Calculated properties

## Cr2Se3 in P-31c, #163, Ti-for-Cr substitution (Ti_{Cr}) (site 2 of 3), substitution level 1/16
r2SCAN results
substitution energy: -1.36 eV

## Zn3CuSr (100) surface in Cmcm, #63, film thickness 9.0 Å
HSE06 results
calculated Eg: 0.00 eV